First-principles data

r2SCAN meta-GGA run on ZrTa3Nb4N8 in No. 156, at 12 GPa finished: density of electronic states g(E) within roughly 0.4 eV on either side of the Fermi level = 0.209 states/eV per atom
GGA-PBE run on ordered Mg0.375Cd0.125Zn0.5O in No. 6 finished: atomic volume = 13 Å3/atom
GGA-PBEsol run on InSbNi2O6 in No. 146, -2% biaxial strain in the (0001) plane finished: net spin moment = 0.0 μB per atom
GGA-PBEsol run on ordered Sc0.5Al0.5N in No. 160, +0.75% biaxial strain in the (10-10) plane (remark: without LO-TO splitting) finished: maximum zone-center phonon frequency (no LO-TO splitting) = 676 cm-1